[derived from r²SCAN and from AFQMC on cohesion (with the RPA's size correction)] tetragonal CuLiN4P2 in I-4: AFQMC cohesive energy density = 0.486 eV/Å³